Computed values

| formula | space group | case | method | elastic-constant Debye temperature T_D [K] |
|---|---|---|---|---|
| SrPt2Zn3 | Cmcm | - | PET-OMat-S (machine-learned potential) | 222.4 |
| ordered Rb2MgSn0.5Si0.5 | Amm2 | fixed Cs4Mg2SnSi cell | DFT-r2SCAN | 129.6 |
| NiAs-type NbS | P63/mmc | started as NiAs type | DFT-r2SCAN | 528.1 |
| ScNa2SbSe4 | P2/m | - | DFT-r2SCAN | 285.6 |
| TiZnO3 | Pnma | - | DFT-HSE06 | 688.1 |
| Cr2B3 | Cmcm | - | DFT-r2SCAN | 1015 |
| CoVGe | I4mm | - | DFT-PBEsol | 435.8 |
| Zn6CdSe7 | R3m | - | DFT-PBEsol | 255.8 |